DFT results

compound, space group, case, theory, remark, result
AgPt5Zn6(010), Cmmm, film thickness 18.0 Å, HSE, -, work function 4.64 eV
CSi10Sn, Pm, "P incorporated on the Si sublattice (site 10 of 10), 1 out of 40", GAM, doubtful: it includes the strain energy of another functional's geometry, substitution energy 0.08 eV
BaMgPdSr, R3m, -, GGA-PBEsol, -, volume 36.7 Å³/atom
Al4As5In4PSb2, P1, -, HSE, -, energy of mixing from In2Al2P3Sb and In2Al2As3Sb in the Cm structure 1.196 meV/atom; hole mass (harmonic mean over directions) 0.186 m_e
MnPdNi2, P4/mmm, "neutral C interstitial, 32-atom cell", GGA-PBEsol, -, largest shift of a host atom 0.125 Å
Al3Co3Li3Nb2Ta, Imm2, -, GW (G₀W₀@PBEsol), -, calculated band gap 0.82 eV
CoFe3P4, Pm, "neutral vacant P site (site 4 of 4), 32 atoms per supercell", GGA-PBEsol, -, mean outward shift of the defect site's first shell of neighbours 0.031 Å; largest shift of a host atom 0.117 Å
AlCaMgPt2, -, "thin (100)-oriented layer, ca. 10 Å thick, outermost aluminum exchanged for gallium", vdW-DF3-opt1, -, work function 3.89 eV
Fe2NbP2Zr, Pmn21, -, PET-OMat-S (machine-learned potential), -, volume 13.4 Å³/atom
Al3Cu2Y, P6/mmm, "Ca incorporated on the Y sublattice, 1 out of 6", r²SCAN, -, density of states within about 0.4 eV of the Fermi level 0.245 states/eV per atom
Pt2Se4Te2V, C2/m, "Bi incorporated on the Te sublattice, 1 out of 6", rVV10, -, largest spin moment on one atom 1.501 μB
Ir2Sn3(010), C2/c, film thickness 6.0 Å, LDA, -, work function 4.61 eV
In4SSe3, Imm2, -, HISS, -, calculated widest gap near the Fermi level 1.591 eV; calculated gap between filled and empty levels 1.591 eV
GaSi2Ta5, I4/mcm, -, SCAN+rVV10, -, density of states within about 0.4 eV of the Fermi level 0.264 states/eV per atom
Ge2Hf3PZr3, P-62m, -, HSE, -, density of states within about 0.4 eV of the Fermi level 0.256 states/eV per atom
Y2PdAuAl4, Amm2, "(010) surface, 8.7 Å film", HSE, -, density of states within about 0.2 eV of the Fermi level 0.386 states/eV per atom
FeKMo2O8(10-10), P-3m1, film thickness 4.9 Å, r²SCAN, -, net moment 0.42 μB/atom
HfMgZn2, Fm-3m, "In incorporated on the Zn sublattice, 1 out of 16", GAM, doubtful: it includes the strain energy of another functional's geometry, substitution energy 0.49 eV
InNi3RuSi7, Amm2, pair in the middle configuration, optPBE-vdW, -, density of states within about 0.4 eV of the Fermi level 0.288 states/eV per atom
SnGeSi4, I-4m2, "neutral Ge-on-Sn antisite, 30-atom cell, from the pure elements", r²SCAN, -, defect formation energy -0.40 eV
Ge2Si3C3, Pm, -, vdW-DF3-opt1, -, density of states within about 0.4 eV of the Fermi level 0.167 states/eV per atom
CdHgTe7Zn5, R3m, "neutral Hg antisite on the Zn site (site 1 of 5), 42-atom host supercell, chemical potentials taken from the elemental phases", MACE-MPA-0 (machine-learned potential), -, defect formation energy 0.65 eV
HLaO, R-3m, "neutral vacant H site, 24 atoms per supercell", PBEsol+D3, -, net spin moment of the cell 1 μB; largest spin moment on one atom 0.227 μB
Pt2Cu, -, "(0001) film, about 13 Å thick, with Pd for the outermost Pt", PBEsol+DMFT, -, largest lasting moment of a d shell in the paramagnet 0.047 μB; largest instantaneous moment of a d shell 0.611 μB; mass enhancement of the quasiparticles 1.028
Ga3Sb3Sc10, P-62m, -, HSE, -, density of states within about 0.4 eV of the Fermi level 0.488 states/eV per atom
CuLa3(100), Pnma, film thickness 10.5 Å, r²SCAN, -, mean distance to the nearest neighbour 2.938 Å; distance between the film's outermost nuclei 9.788 Å; shortest distance between two atoms 2.832 Å
Pb3Zn2S2Te3, Cm, -, PET-OMat-S (machine-learned potential), without LO-TO splitting, top optical phonon 307 cm-1
MnSbS2Cl, Pnma, "Te substituting for S (5-fold site), 1 in 16", SOGGA11, not the ground state, net spin moment of the cell 40 μB; largest spin moment on one atom 4.439 μB
Ir5Rh4(001), Immm, film thickness 22.8 Å, rev-vdW-DF2, -, density of states within about 0.2 eV of the Fermi level 1.139 states/eV per atom
Ge5SSe3Te(11-20), R3m, film thickness 4.0 Å, GGA-PBEsol, -, calculated band gap 0.84 eV
Al3MnSc3Si2, P31m, "neutral Si antisite on the Al site, 27 atoms per supercell", r²SCAN, not the ground state, density of states within about 0.4 eV of the Fermi level 0.428 states/eV per atom; spin polarisation near the Fermi level -22.15 %; net spin moment of the cell 4.976 μB; largest spin moment on one atom 2.580 μB
Br2Cl4GeRb2, I4/mmm, "Te incorporated on the Cl sublattice, 1 out of 16", r²SCAN, -, substitution energy 2.76 eV